Computed values

Na(NH3)2NH2 [C222_1] by r2SCAN + spin-orbit coupling → spin-orbit-induced spin splitting in the valence band 0.00 meV, conduction-band spin splitting Δc 0.00 meV